DFT results

amorphous phase of InGaZnO4 (3 K/ps quench), O atom (bonded to 2 In and 1 Zn; 3.35 Å from the defect) at an O vacancy (charge +2; the missing O was bonded to 1 In, 1 Ga and 2 Zn; nearest metals Zn at 2.2 Å, In at 2.5 Å, Ga at 2.7 Å, Zn at 3.0 Å and In at 3.5 Å) by HSE06 on r2SCAN geometries (remark: such values missed their lab check; a learned potential made the glass; includes a lasting rearrangement of the glass) -> oxygen-17 quadrupolar coupling C_Q 6.53 MHz